First-principles data

r²SCAN gives an O atom (bonded to 2 In, 1 Ga and 1 Zn; 2.78 Å from the defect) at an O vacancy holding one H (charge +1; as H on metal; the missing O was bonded to 1 In, 1 Ga and 1 Zn; nearest metals Zn at 1.8 Å, In at 2.0 Å, Ga at 2.8 Å, Zn at 3.0 Å and Zn at 3.3 Å) in amorphous InGaZnO4 of low density (5.24 g/cm³) (remark: not checked against measurements; a learned potential made the glass; the structure isn't a minimum in HSE06; without the cell's charged background, about 0.2 eV higher per unit of positive charge; with the core hole its sign may differ) a ΔE_B(O 1s, initial state) with respect to the pristine-film O average of 0.29 eV and an O 1s binding energy shift without final-state effects, relative to the same atom in the absence of the defect of 0.19 eV.